Sn2Si3CGe4 in Cm, no. 8
functional: GFN1-xTB (tight binding)
average volume per atom: 21 Å³/atom

HfTiO4 in I-4m2, (100) surface, 7.8 Å film
functional: r2SCAN+rVV10
conduction band minimum below the vacuum level: 3.7 eV

PtAlGa in F-43m
functional: DFT-PBE
average volume per atom: 18 Å³/atom

(11-20) SnSi2Ge3 surface in P3m1, no. 156, 8.1 Å thick hydrogen-passivated film
functional: revPBE
ionization potential: 4.4 eV

CaMgCdS3 in P-62m
functional: BLYP
average volume per atom: 24 Å³/atom

Pb8TeSSe6 in P2/m
functional: DFT-PBEsol
remark: doubtful: it relaxed to a cell whose proportions differ from the given one's by over 8%
average volume per atom: 29 Å³/atom

ordered Ge1.5Si1.5N4 in P31c, no. 159
functional: DFT-PBE
lattice constant a: 8.023 Å
cell parameter along the c axis: 5.832 Å

(001) rutile-type molybdenum dioxide surface, d_slab = 4.0 Å
functional: DFT-r2SCAN
average nearest-neighbor distance ⟨dNN⟩: 1.929 Å
distance between the top and bottom atomic planes of the slab: 2.561 Å
shortest nearest-neighbor distance: 1.921 Å

Hf2W3Ti3Si8 in Pmm2, no. 25
functional: DFT-PBE
ρ: 8.471 g/cm³
average nearest-neighbor distance ⟨dNN⟩: 2.623 Å
lattice constant a: 3.131 Å
b: 8.065 Å
cell parameter along the c axis: 9.911 Å
average nearest-neighbor distance around Hf (CN = 12): 2.904 Å

Li2ScAg2 in C2/m, no. 12
functional: PET-OMAD-S (machine-learned potential)
Hill shear modulus: 21.04 GPa
VRH Young's modulus: 55.85 GPa

monoclinic InGaO3 in C2/m, no. 12
functional: DFT (LDA)
remark: doubtful: it includes the strain energy of another functional's geometry
E_form: -1.9 eV per atom

Na2Be2O3 in P21/c, no. 14
functional: DFT-PBEsol
average volume per atom: 9 Å³/atom

NbMo5 in P2/m, (100) surface, 8.3 Å film
functional: DFT-r2SCAN
D(E) averaged from about 0.2 eV below to about 0.2 eV above EF: 0.742 states/eV per atom

ThHf2O6 in P-31m, no. 162
functional: DFT-HSE06
calculated max. energy gap near EF: 6.198 eV
calculated highest occupied to lowest unoccupied eigenvalue gap: 6.198 eV

ordered In1.5Ga0.5O3 in R3, no. 146
functional: DFT-PBEsol
calculated VBM–CBM gap: 1.3 eV

LaTa3O9 in C2/m, no. 12, N_O center (site 2 of 7), 1 in every 18 substituted
functional: DFT-PBEsol
net spin magnetization integrated over the cell: 1 μ_B
maximum site-projected spin moment: 0.499 μ_B